Simulation summary

Task: estimate the transition-state theory on rev-vdW-DF2//r2SCAN+rVV10 result for tetrakis(dimethylamido)hafnium adsorbed on a full inhibitor layer of pivalic acid (bound by tBuCOOH + OH* → C5H9O2* + H2O; 2.8 per nm²) on a-SiO2 (4.1 OH/nm²) (at a gas pressure of 10 Pa, in a 1.45 nm² simulation cell) (remark: not checked against measurements; one patch of a glass that a learned potential made; the slab has a lower form; with estimated vibrations).
Answer: log10 of the equilibrium fractional coverage of the molecular (non-dissociated) precursor state at 250 °C, ignoring its reactions -9.2